1. Li$_3$RhH$_4$ (space group Cmcm, no. 63), substitutional Pt on the Rh site, 1 in 8: r2SCAN+rVV10 substitution energy -0.16 eV